Computed values

| crystal | space group | system | lab value | theory | remark | conduction band minimum below the vacuum level [eV] |
|---|---|---|---|---|---|---|
| α-triberyllium dinitride(111) | - | top layer 3 Be, then 3 Be and 6 Be, from the bulk band edges | - | r²SCAN | - | 0.68 |
| Sr2BiGaO6 | I4/m | (101) surface, ending in half a plane of Ga over O, from the bulk band edges | - | r²SCAN | - | 4.56 |
| ordered Mg0.2Cd0.8S(01-120) | R3m | top layer MgCd4S5, then MgCd4S5, from the bulk band edges | - | r²SCAN+rVV10 | - | 4.46 |
| GaRuO4 | P21/c | (11-1) surface, ending in O over GaRuO2, from the bulk band edges | - | r²SCAN | - | 6.43 |
| cubic boron monoarsenide(100) | F-43m | top layer a half-occupied layer of As, then B, from the bulk band edges | - | r²SCAN | - | 3.78 |
| monoclinic indium orthovanadate(110) | C2/m | top layer O, then O and In, from the bulk band edges | - | r²SCAN | - | 3.73 |
| MgSe3Zn2(010) | Cc | top layer MgZnSe2, then Zn2Se2, from the bulk band edges | - | HSE06 | - | 3.64 |
| Ag2CdS2Se2Si(010) | Fmm2 | top layer a half-occupied layer of Ag, then Se, from the bulk band edges | - | r²SCAN | - | 4.86 |
| Ba2Cl7Er(010) | P21/c | top layer Ba, then Cl and Cl, from the bulk band edges | - | HSE06 | 4f levels left out | 0.74 |
| CdMgSe4Zn2(110) | I-42m | top layer MgCdSe2, then Zn2Se2, from the bulk band edges | - | HSE06 | - | 3.85 |
| NaO5PTe(10-1) | P-1 | top layer Na, then O, from the bulk band edges | - | r²SCAN | - | 0.70 |
| AgCuSiTe4Zn(001) | I-4 | top layer Cu (out of AgCu), then 2 Te, from the bulk band edges | - | r²SCAN+rVV10 | - | 4.12 |
| tetragonal hafnium(IV) oxide(101) | - | top layer O, then O and 2 Hf, from the bulk band edges | HfO2 (phase not stated): electron affinity 2.7 eV | HSE06 | - | 1.86 |
| AuBiNa2(310) | Cmcm | top layer Na, then Bi, Na and 2 Au, from the bulk band edges | - | HSE06 | - | 2.15 |
| BaTi6O13 | P-1 | (001) surface, ending in BaO over 3 O, from the bulk band edges | - | HSE06 | - | 3.17 |
| CoP2 | P21/c | (100) surface, ending in P over Co, from the bulk band edges | - | r²SCAN | - | 5.05 |